Simulation summary

Formula; Symmetry; Functional; Energy relative to the Pm order with 39% unlike pairs [meV/atom]
In3GaTeSe3; Cm; rev-vdW-DF2; 1.805